| Compound | Symmetry | lab value | Functional | Remark | Result |
|---|---|---|---|---|---|
| SnSe2 | Fd-3m | SnSe2 (CdI2 type, P-3m1): smallest direct gap = 1.62 eV (single crystal, 300 K, forbidden direct transitions, optical absorption edge) | HISS+SOC | - | calculated minimum direct band gap 1.238 eV |
| Sn2Si2CGe3 | Pmm2 | - | PET-OMat-S (machine-learned potential) | without LO-TO splitting | maximum zone-center phonon frequency (no LO-TO splitting) 479 1/cm |